DFT results

Crystal & Symmetry & Theory & Average nearest-neighbor distance around Ca (CN = 8) [angstrom] \\
\hline
orthorhombic Ca1 Rh2 Sn2 Sr1 & Imma, orthorhombic & r2SCAN & 3.198 \\